When orthorhombic intermetallic Co$_3$Ag [Pmmn] is calculated with EAM (force field) (remark: without LO-TO splitting), the maximum zone-center phonon frequency (no LO-TO splitting) is 275 cm^-1. We ran DFT (r2SCAN) on Ba2HfZrO6 [P4/mmm] (remark: doubtful) and found that its direction-averaged hole mass m$_h$ (harmonic mean) is 1.261 m0. We ran DFT (PBEsol) on P substituting for Se (next to 3 Ti) in a sheet of TaTi2Se6 (5.56% P) and found that its work function φ is 5.11 eV. We ran SCAN on orthorhombic In$_2$AlAs$_2$Sb (100) [Imm2] (slab thickness = 8.7 Å) and found that its theoretical energy band gap is 1.14 eV. We ran DFT-LDA on Co3PdSi4 [R3] (remark: doubtful: the average over energy may be far from the value at the Fermi level itself, and can even change the other way) and found that its DOS near E$_F$ (about ±0.4 eV) is 0.349 states/eV per atom. We ran DFT (PBE) on tetragonal indium lithium oxide InLiO (110) [P4/mmm] (slab thickness = 8.3 Å) (remark: doubtful: it includes the strain energy of another functional's geometry) and found that its E$_{surf}$ is 0.26 J m-2. We ran DFT (PBEsol) on tetragonal lanthanum palladium germanide LaPd$_2$Ge$_2$ (100) [I4/mmm] (slab thickness = 4.3 Å) and found that its DOS near E$_F$ (about ±0.2 eV) is 0.831 states/eV per atom. We ran DFT (PBE) on the As$_{Si}$ defect (site 1 of 2) in 6R-calcium disilicide [R$\bar{3}$m] (on 1 of 16 sublattice sites) and found that its DOS near E$_F$ (about ±0.4 eV) is 0.219 states/eV per atom. We ran PW91 on Cu6AsPS8 [Pm] (remark: doubtful: it includes the strain energy of another functional's geometry) and found that its enthalpy of formation is -0.25 eV per atom. We ran DFT (PBEsol) on a thin film exposing the (001) face of strontium iron oxide Sr$_2$FeO$_4$ (~12 Å thick, indexed on the ordered crystal's axes, outermost Sr replaced by Mg) and found that its work function φ is 4.72 eV. We ran DFT (PBE) on orthorhombic intermetallic AgCuNiSn [Pmn2$_1$] (remark: doubtful: it includes the strain energy of another functional's geometry) and found that its enthalpy of formation is 0.04 eV per atom. When the N$_{Ge}$ defect in hexagonal SiGe [P$\bar{6}$m2] (biaxial ε$_∥$ = +0.8% on (0001), doping level 1/18) is calculated with r²SCANh (remark: doubtful: the moment doesn't fit the electron count, so bands are partly filled on this k-mesh), the theoretical HOMO-LUMO gap is 0.000 eV, the net μ$_{spin}$ per cell is 0.750 μ_B and the largest single-site spin moment (m$_{max}$) is 0.157 μ_B. We ran DFT (PBE) on ordered In0.5Ga0.5AlO3 [Cm, monoclinic] and found that its direction-averaged hole mass m$_h$ (harmonic mean) is 2.903 m0 and its mixing energy relative to GaAlO$_3$ and InAlO$_3$ in the Cm structure is -32.01 meV atom⁻¹. When the neutral v$_{Sc}$ defect in rhombohedral scandium indium nitride ScInN$_2$ [R$\bar{3}$m] (periodic cell with 28 atoms) is calculated with mBJ (remark: doubtful), the net μ$_{spin}$ per cell is 3 μ_B. We ran rVV10 on an isolated sheet of GeSb$_2$Se$_2$Te$_2$ and found that its unit-cell parameter a is 4.180 Å and its vertical height h between the lowest and highest atoms is 11.00 Å. When monoclinic ZrTiSe$_3$Te [Pm] is calculated with optB86b-vdW, the DOS near E$_F$ (about ±0.2 eV) is 0.297 states/eV per atom.